Simulation summary

Crystal, Space group, Theory, Result
Ti3VW, "P-1, No. 2", r²SCAN, average Bader volume of Ti 13.2 Å^3; average Bader volume of V 16.7 Å^3; average Bader volume of W 24.7 Å^3
C20H22MnN12O4, "P-1, No. 2", r²SCAN+rVV10, average volume per atom 9.3 Å³/atom